According to r2SCAN+rVV10, a Sn_Cd center in YbCd in Pm-3m, No. 221 (1 out of 16) has a substitutional energy of -0.98 eV.
At the HSE06 level, Fe₂Pd₃Au in P4/mmm, No. 123 shows a magnetization M of 1.27 μB per atom.